Simulation summary

When 27R-SiC (-1% uniaxial strain along [0001]) is calculated with r²SCAN, the average lateral strain is 0.085 %.